When N vacancy close to the GaN(0001)/HfO$_2$ interface (1.5 Å into the GaN from interface 1 (Ga-face (0001) GaN against HfO$_2$), site bonded to 4 Ga) is calculated with HSE06 (remark: one site in one model; a metastable level; the defect moves or rebonds away from this site; includes a wider rearrangement of the stack; this method missed its lab check; includes rebonding), the defect transition level above the valence band of GaN for charge +2 → +1, without lattice relaxation after the transition is 2.56 eV, the reorganization energy in the final charge state, q = +2 → +1 is 1.10 eV, the defect transition level above the valence band of GaN for charge +1 → +2, without lattice relaxation after the transition is 0.47 eV, the reorganization energy in the final charge state, q = +1 → +2 is 0.99 eV and the ΔQ (+2/+1) is 3.5 amu^½ Å.
We ran HSE06 on an O interstitial near the Al$_2$SiO$_5$/GaN(0001) interface (at 1.3 Å from interface 2 into amorphous Al$_2$SiO$_5$ (GaN (000$\bar{1}$), N face, against Al$_2$SiO$_5$), q = +2: bonded to 2 Al + 1 Si, q = -2: bonded to 3 Al) (remark: one site in one model; the glass itself may hold the carrier; the defect moves or rebonds away from this site; this method missed its lab check; includes rebonding) and found that its defect transition level above the valence band of GaN for charge +1 → 0, without lattice relaxation after the transition is 1.24 eV, its reorganization energy in the final charge state, q = +1 → 0 is 1.07 eV and its ΔQ (+1/0) is 4.3 amu^½ Å.